monoclinic Ti₂Pt₂S₆TeSe [#8] by PBEsol0 => calculated E_gap 1.28 eV
orthorhombic NaAlSTe [#24] by DFT-PBEsol => average electron effective mass 0.25 m_e